Calculated properties

Sr4Mg3Ag, (110) film, about 11 Å thick (on the ordered crystal's own axes), with Eu for the outermost Sr
functional: r²SCAN
calculated band gap: 0.0 eV

K₅H₃F₂ (C2/m), (010) surface, 5.8-Å-thick slab
functional: r²SCAN
calculated band gap: 3.1 eV

AlIn₂F₆ (C2/m)
functional: BLYP
calculated band gap: 0.0 eV

ZnCd₅S₂Se₄ (P31m), (101̄0) surface, 12.6-Å-thick slab
functional: HSE
calculated band gap: 2.4 eV